Calculated properties

According to r²SCAN, Ru2AlSi [Fm-3m, no. 225] (+0.5% uniaxial strain along [110]) (remark: without LO-TO splitting) has a highest zone-center phonon of 357 cm-1.

At the PBEsol level, Lu3SeP2 [Immm, no. 71] (remark: without LO-TO splitting) shows a highest zone-center phonon of 319 cm-1.

According to PBEsol, TaHfMo4 [P-3m1] (remark: without LO-TO splitting) has a highest zone-center phonon of 227 cm-1.

According to r²SCAN, GaAl2P3 [Imm2, no. 44] (+2% uniaxial strain along [100]) (remark: without LO-TO splitting) has a highest zone-center phonon of 445 cm-1.

At the MACE-MPA-0 (machine-learned potential) level, Ti2Mo2GeSi [P4mm, no. 99] (remark: without LO-TO splitting) shows a highest zone-center phonon of 326 cm-1.

According to PET-OMAD-S (machine-learned potential), WPd2 [I4/mmm, no. 139] (remark: without LO-TO splitting) has a highest zone-center phonon of 225 cm-1.

According to PET-OMat-S (machine-learned potential), HfTiMoCu [P4mm, no. 99] (remark: without LO-TO splitting) has a highest zone-center phonon of 268 cm-1.

According to MACE-MPA-0 (machine-learned potential), Au5Ni [P4/mmm, no. 123] (remark: without LO-TO splitting) has a highest zone-center phonon of 181 cm-1.

According to PBEsol+SOC, chalcopyrite ZnSnN2 [I-42d, no. 122] (remark: without LO-TO splitting) has a highest zone-center phonon of 640 cm-1.

At the PBEsol level, Na3Ba2CaP2Sb [Amm2] (remark: without LO-TO splitting) shows a highest zone-center phonon of 219 cm-1.

According to EAM (force field), Cu2Ta3 [P-3m1, no. 164] (remark: without LO-TO splitting) has a highest zone-center phonon of 235 cm-1.

According to r²SCAN+D3(BJ), SbSBr [C2/m, no. 12] (at 8 GPa) (remark: without LO-TO splitting) has a highest zone-center phonon of 344 cm-1.